{"compound": "Ge3Si5", "space_group": "Cm", "method": "PET-MAD-S 1.6 (machine-learned potential)", "formation energy [eV per atom]": 0.0}
{"compound": "Li2CaSiO4", "space_group": "I-42m", "method": "BLYP", "remark": "doubtful: it includes the strain energy of another functional's geometry", "formation energy [eV per atom]": -2.8}
{"compound": "ordered NiGe0.25Si0.75", "space_group": "Pm", "method": "GGA-PBE", "remark": "doubtful: it includes the strain energy of another functional's geometry", "formation energy [eV per atom]": -0.4}
{"compound": "Cd3Al2O6", "space_group": "R3m", "method": "MACE-MPA-0 (machine-learned potential)", "formation energy [eV per atom]": -1.9}
{"compound": "Al4C2Si", "space_group": "R3m", "method": "PET-OMat-S (machine-learned potential)", "formation energy [eV per atom]": 0.2}
{"compound": "MnCo3Ni", "space_group": "R3m", "method": "r²SCAN", "formation energy [eV per atom]": 0.0}
{"compound": "In2B2N3P", "space_group": "Cm", "method": "GGA-PBE", "formation energy [eV per atom]": 0.1}
{"compound": "quartz (SiO2)", "space_group": "P3_121", "method": "rSCAN", "remark": "doubtful: it includes the strain energy of another functional's geometry", "formation energy [eV per atom]": -3.1, "observed": "formation enthalpy = -3.1471 eV/atom (alpha, 298 K)"}
{"compound": "AsSbSeTe2", "space_group": "R3m", "method": "vdW-DF-C09", "formation energy [eV per atom]": -0.1}
{"compound": "TaWCrC", "space_group": "P-6m2", "method": "rSCAN", "remark": "doubtful: it includes the strain energy of another functional's geometry", "formation energy [eV per atom]": 0.1}
{"compound": "K4InTaCl12", "space_group": "R-3m", "method": "PW91", "remark": "doubtful: it includes the strain energy of another functional's geometry", "formation energy [eV per atom]": -1.6}
{"compound": "D022 HfAl3", "method": "r2SCAN+rVV10", "formation energy [eV per atom]": -0.4}